Simulation summary

Task: estimate the PBEsol result for the band of the C-H stretch of CH bonded to two C and Ru (5 modes per cell) at the reacting site before the step O-H* + O-Ru(C5H5)* → (O)2Ru* + CpH (earlier: RuCp2 binds at O-H and loses Cp as CpH) on amorphous SiO2 with 4.1 OH/nm² (1.5 nm² cell) (remark: not checked against measurements; one small patch, and a learned potential made the glass; rough, from few k-points).
Answer: integrated IR absorption intensity per cell, summed over both in-plane polarisations 2.0 km/mol

Q: What does PBEsol give for the band of the bend of SiH bonded to three Si (4 modes per cell) at the reacting site after the step Si-H* + CoCp2 → Si-C5H5* + CoH(C5H5) on Si(100)-(2×1)-H phase with all dimers doubly occupied as H–Si–Si–H (1.2 nm² cell) (remark: not checked against measurements; the product may have lower forms)?
A: The per-cell infrared absorption intensity for light polarized normal to the surface is 0.1 km/mol.